DFT results

Ni1 Zn2 in P-3m1, #164 by LDA -> density of states within about 0.2 eV of the Fermi level 0.602 states/eV per atom, mean Fermi velocity 4.894 10⁵ m/s
Ag1 Sc5 Se8 in F-43m, #216 by r²SCAN+D3(BJ)-ATM -> hole mass (harmonic mean over directions) 0.675 m_e
Hg2 Se1 Te2 Zn1 in Imm2, #44 by Stillinger-Weber (force field) -> shear modulus (Hill average) 17.23 GPa, Young's modulus (Hill average) 46.26 GPa, Poisson's ratio (Hill average) 0.342, longitudinal speed of sound in a polycrystal 3.109 km/s, transverse speed of sound in a polycrystal 1.523 km/s, elastic Debye temperature 164.2 K
nickel carbodiimide (NiCN2) in Cmcm, #63 by r2SCAN -> computed band gap 1.74 eV
Li1 Mg1 in P-6m2, #187 by r2SCAN -> volume 21.3 Å³ per atom
Pd3 Zn1 in Pm-3m, #221, -1.5% biaxial strain in the (001) plane by WC -> density of states within about 0.2 eV of the Fermi level 1.010 states/eV per atom, mean Fermi velocity 3.570 10⁵ m/s, energy relative to the unstrained cell 2.194 meV/atom, mean in-plane stress, positive in tension -1.734 GPa
ordered In0.4Al0.6P in I-4m2, #119 by TM -> volume 22.1 Å³ per atom
Al1 In1 N3 Sc1 in P3m1, #156, +2% biaxial strain in the (0001) plane, other dimensions held by HSE06 -> computed band gap 2.90 eV